Computed values

Ba₅In (No. 123) | DFT (PBEsol) | volume: 51 Å³ per atom
Sn₆SSe₄Te (No. 156) | r2SCAN meta-GGA | volume: 28 Å³ per atom
KSnBi (P63mc) | DFT (PBEsol) | volume: 38 Å³ per atom
tritin tetroxide (No. 14) | rev-vdW-DF2 | volume: 17 Å³ per atom
Sc2GeCl2 (R-3m) | r2SCAN+D3(BJ) | volume: 22 Å³ per atom
Ba₂Cu₂Cr₂TeS₅ (No. 6) | DFT (PBEsol) | volume: 21 Å³ per atom
Sc₄SnSe₃ (No. 65), biaxial ε_∥ = -0.75%, (010) plane | CHGNet 0.3.0 (machine-learned potential) | volume: 22 Å³ per atom
Al2Ga2P3As (P3m1) | r2SCAN meta-GGA | volume: 21 Å³ per atom
HfCuCd (No. 189) | SevenNet-0 (machine-learned potential) (remark: doubtful: it relaxed to a cell whose proportions differ from the given one's by over 8%) | volume: 18 Å³ per atom
Y₄InGaN₂ (No. 187) | r2SCAN+SOC | volume: 20 Å³ per atom
Hf₃MoC₄ (No. 139) | PET-MAD-S 1.6 (machine-learned potential) | volume: 12 Å³ per atom
Pd₅Cu₄ (No. 139), biaxial ε_∥ = +2%, (100) plane | r2SCAN meta-GGA | volume: 14 Å³ per atom